First-principles data

orthorhombic Ga8S8Te3Se (Pmm2); CAM-B3LYP (remark: doubtful: it includes the strain energy of another functional's geometry); energy of mixing from Ga2S2Te and Ga2S2Se in the I41md structure 3.835 meV/atom
orthorhombic Ga4S4TeSe (Imm2); HSE06; energy of mixing from Ga2S2Te and Ga2S2Se in the I41md structure 1.633 meV/atom